DFT results

An As_Se center (site 4 of 4) in Mo3ReSe8 (Imm2, orthorhombic) (1 out of 16) was studied in r2SCAN+D3(BJ), where its density of states N(E) averaged over approximately E_F ± 0.4 eV equals 0.203 states/eV per atom.
Cd substituting for Sn in Cu5Sn (F-43m) (1 in 4) was studied in GGA-PBEsol, where its density of states N(E) averaged over approximately E_F ± 0.4 eV equals 0.381 states/eV per atom.
An Ag_Cu center in TbCu4In (F-43m, cubic) (1 out of 16) was studied in r²SCAN, where its density of states N(E) averaged over approximately E_F ± 0.4 eV equals 0.296 states/eV per atom, its DOS spin polarization near E_F equals -44.53 %, its net spin magnetic moment per cell equals 24.07 Bohr magnetons and its largest atomic spin magnetic moment equals 5.850 Bohr magnetons.
A neutral V_Ge center (site 1 of 3) in Pd2Ni12Ge7 (P-6, hexagonal) (42-atom supercell) was studied in r²SCAN, where its density of states N(E) averaged over approximately E_F ± 0.4 eV equals 0.553 states/eV per atom.
V2Rh9Al (P4/mmm) was studied in HISS, where its density of states N(E) averaged over approximately E_F ± 0.4 eV equals 0.440 states/eV per atom.
Within GGA-PBEsol, an Au_Ir center (site 1 of 3) in La2Ir4NiGe3 (P-4m2, tetragonal) (1 out of 12) is found to have a density of states N(E) averaged over approximately E_F ± 0.4 eV of 0.690 states/eV per atom.
Within GGA-PBEsol, Hg substituting for Ga in ScAuGa (P-6m2) (1 in 12) is found to have a density of states N(E) averaged over approximately E_F ± 0.4 eV of 0.525 states/eV per atom.
A Se_As center (site 1 of 2) in Y4As3Sb (Cmmm, orthorhombic) (1 out of 12) was studied in r²SCAN, where its density of states N(E) averaged over approximately E_F ± 0.4 eV equals 0.119 states/eV per atom.